Simulation summary

MS2 gives Hf2TiN3 (space group No. 155) (remark: doubtful: it includes the strain energy of another functional's geometry) an energy of mixing from TiN and HfN in the P-6m2 structure of 2.424 meV/atom.